First-principles data

| Formula | Method | Result |
|---|---|---|
| one Sc atom replacing one Al atom 5.3 Å under the Al-terminated (110) face of Al3Ta | rev-vdW-DF2 | perpendicular height of scandium measured from the outermost atoms of the clean surface -5.28 Å; distance of Sc from the ideal lattice position 0.06 Å; Sc–Al nearest-neighbour distance 2.76 Å; Sc–Ta nearest-neighbour distance 2.89 Å; net charge on scandium (Bader partitioning) 1.18 e; largest atomic displacement in the host lattice 0.12 Å |
| Sc_Cu defect 4.1 Å below the Cu(111) surface | rev-vdW-DF2 | perpendicular height of scandium measured from the outermost atoms of the clean surface -4.06 Å; distance of Sc from the ideal lattice position 0.08 Å; Sc–Cu nearest-neighbour distance 2.59 Å; net charge on scandium (Bader partitioning) 1.37 e; largest atomic displacement in the host lattice 0.16 Å |